amorphous Ge34In10Te56 | r2SCAN with HSE06's shift (remark: a learned potential made the glass) | refractive index at 1550 nm 4.448